First-principles data

formula & space group & theory & remark & result & measured \\
\hline
ZnTiVP$_3$O$_{12}$ & R3c & r2SCAN+U & the magnetic order is undecided & largest atomic moment 1.49 μB; magnetisation 0.11 T; lead of parallel spins over the best other order 0.0 meV per magnetic atom & - \\
rhombohedral Al$_8$Mn$_5$ & - & r2SCAN & - & largest atomic moment 3.29 μB; magnetisation 0.23 T; size of the spin polarisation at Fermi level 18 % & - \\
Mg$_5$Y$_4$Sr & P4/mmm & r2SCAN & the magnetic order is undecided & largest atomic moment 0.12 μB; magnetisation 0.01 T; size of the spin polarisation at Fermi level 2 % & - \\
NaMn2Mo2O10H3 & C2/m & r2SCAN+U & - & largest atomic moment 4.23 μB; magnetisation 0.00 T; lead of parallel spins over the best other order -6 meV per magnetic atom & - \\
Cu$_2$Ti$_3$VP$_6$O$_{24}$ & P1 & r2SCANh & the magnetic order is undecided & largest atomic moment 1.44 μB; magnetisation 0.03 T & - \\
ZrGd$_2$O$_5$ & P2$_1$/c & HSE06 & the magnetic order is undecided & largest atomic moment 6.85 μB; magnetisation 0.00 T; lead of parallel spins over the best other order -1 meV per magnetic atom & - \\
GaZnCo & Pmmm & r2SCAN & - & largest atomic moment 1.05 μB; magnetisation 0.00 T; size of the spin polarisation at Fermi level 0.00 %; lead of parallel spins over the best other order -36 meV per magnetic atom & - \\
PdMn$_5$S$_8$ & C2/m & r2SCAN & the magnetic order is undecided & largest atomic moment 3.91 μB; magnetisation 0.00 T; size of the spin polarisation at Fermi level 0.00 %; lead of parallel spins over the best other order -45 meV per magnetic atom & - \\
GaFe & R$\bar{3}$m & r2SCAN & - & largest atomic moment 2.68 μB; magnetisation 1.03 T; size of the spin polarisation at Fermi level 64 %; lead of parallel spins over the best other order 7 meV per magnetic atom & - \\
InNi$_2$PbO$_6$ & R3 & r2SCAN & - & largest atomic moment 1.33 μB; magnetisation 0.32 T; size of the spin polarisation at Fermi level 100 %; lead of parallel spins over the best other order 5 meV per magnetic atom & - \\
FeMn$_3$Ge$_2$ & Ibam & r2SCAN+rVV10 & - & largest atomic moment 3.69 μB; magnetisation 0.00 T; size of the spin polarisation at Fermi level 0.00 %; lead of parallel spins over the best other order -9 meV per magnetic atom & - \\
monoclinic V$_2$O$_3$ & - & r2SCAN+U & - & largest atomic moment 1.46 μB; magnetisation 0.00 T; lead of parallel spins over the best other order -28 meV per magnetic atom & ordered moment 1.2 μB (monoclinic, for V, low-temperature insulating phase) \\